Crystal, System, Method, Remark, Result
clean (-111) surface of monoclinic HfO2, "ordered monolayer of the carboxylic acid C8H8O2 (R-COOH → RCOO* + H*, R = benzyl, H* on a surface anion)", r2SCAN+rVV10 on rev-vdW-DF2 geometries, this kind of calculation missed its lab check, "energetically most favourable coverage on a per-molecule basis, of 2.29 and 4.58 2.29 molecules/nm²"
bare RuAl(110), "ordered monolayer of the alcohol C8H18O (R-OH → RO* + ½ H2, R = octyl)", optB88-vdW on rev-vdW-DF2 geometries, this kind of calculation missed its lab check; r2SCAN+rVV10's magnetism here may be an artefact, "grafting density giving the lowest per-molecule energy (of 3.19, 3.99 and 5.32) 3.99 molecules/nm²"
(111) face of bare aluminum, "ordered monolayer of the carboxylic acid C5H10O2 (R-COOH → RCOO* + ½ H2, R = butyl)", BEEF-vdW on rev-vdW-DF2 geometries, this kind of calculation missed its lab check, "grafting density giving the lowest per-molecule energy (of 3.63, 4.15 and 4.84) 4.15 molecules/nm²"
"bare tetragonal SrTiO3(001), SrO-ended", "ordered monolayer of the thiol C8H18S (R-SH → RS* + H*, R = octyl, H* on a surface anion)", BEEF-vdW on rev-vdW-DF2 geometries, "this kind of calculation missed its lab check; at one density or more, protons moved, so the layer isn't quite the equation's product", "energetically most favourable coverage on a per-molecule basis, of 3.3 and 4.95 3.30 molecules/nm²"
pristine AlN(10-10), "ordered monolayer of the sulfonic acid C6H6O3S (R-SO3H → RSO3* + H*, R = phenyl, H* on a surface anion)", rev-vdW-DF2, this kind of calculation missed its lab check, "grafting density giving the lowest per-molecule energy (of 2.59, 3.24 and 4.32) 3.24 molecules/nm²"